First-principles data

## MgCd2HgTe4(11-20) surface in R3m, t_film = 11.5 Å
WC results
E_vac − E_VBM: 5.3 eV

## HgInPSe in R3m, (11-20) surface, 12.6 Å film
HSE06 results
E_vac − E_VBM: 5.8 eV